Computed values

Formula & Symmetry & Functional & Remark & Result \\
\hline
BeB$_2$C$_2$ & Pmmn & DFT (r2SCAN) & - & formation energy per atom -0.1 eV/atom \\
calcium manganese germanide (CaMn$_2$Ge$_2$) & I4/mmm & DFT (r2SCAN) & - & K$_0$ 67 GPa \\
bismuth vanadium oxide (Bi$_2$VO$_5$) & Ama2 & r²SCAN+U & the magnetic order is undecided & maximum local moment m$_{max}$ 0.74 μ_B; magnetization 0.10 T \\
ZrTe & P-6m2 & DFT (r2SCAN) & - & formation energy per atom -1.0 eV/atom \\